First-principles data

According to RPBE//r²SCAN+rVV10, the reaction 1/2 H2(g) → H(surface) on initially bare Cu(100), after adsorbing 1.0 H per nm² (1.01 nm² cell) (remark: r2SCAN+rVV10 missed its lab check) has a mean differential reaction energy over the range from zero to this coverage of 0.05 eV. At the r²SCAN+rVV10 level, the etch step HBr(g) → Br (on 3 Ru) + H (on 3 Ru) (HBr breaking its H-Br bond) on clean Ru(0001) (1.01 nm² supercell) (remark: not checked against measurements) shows a reaction energy relative to the separated reactants of -2.89 eV. At the PBEsol ΔSCF on HSE06 geometries level, a C atom (bonded to 3 Si at 1.79 to 1.80 Å; 2.0 Å from the defect's centre; 3.1 Å into the 4H-SiC from the interface at the C face (000-1) of 4H-SiC) at a Si vacancy (charge -2; spin moment 2 μB; 3.9 Å into the 4H-SiC from the interface at the C face (000-1) of 4H-SiC) in a stack of SiO$_2$/4H-SiC stack with (0001) and (000-1) interfaces (model 4) (remark: atoms' shifts narrowly missed their lab check; one small model of the interface; the mean of any spin-split line) shows a C 1s binding energy shift with respect to the average in the interior of defect-free 4H-SiC of -2.26 eV. According to r²SCAN+rVV10, a C atom (in C9H24HfN3; bonded to 3 H and N; one of 3 alike) of the adsorbed product of the step O-H* + Hf(NEtMe)4 → O-Hf(NEtMe)3* + HNEtMe on α-cristobalite SiO2(101) with 4.9 single silanols per nm² (coverage 0.61 per nm²) (remark: the product may have lower forms) has a shortest C–H bond length of 1.09 Å, a maximum bond distance r$_{max}$(C–H) of 1.10 Å, a carbon–nitrogen bond length of 1.46 Å and a height above the topmost non-hydrogen atom of the adsorbate-free surface of 1.1 Å.